Simulation summary

Crystal & Case & Functional & Remark & Bond length Cl-Hf [Å] & Height above the adsorbate-free surface's top heavy atom [Å] \\
\hline
(101) surface of α-cristobalite SiO$_{2}$ with a single-silanol density of 4.9 nm⁻² & Cl atom (in AlCl3HHfO2; bonded to Hf; one of 2 alike) of the adsorbed product of the step Al-O-H* + HfCl4 → Al-O-HfCl3* + HCl (earlier: AlMe3 monomer binds at O-H and loses Me as CH4, then H2O replaces the grafted group's Me with OH, releasing CH4 (twice)), areal coverage of 0.61 per square nanometer & r2SCAN+rVV10 & the product may have lower forms & 2.36 & 1.2 \\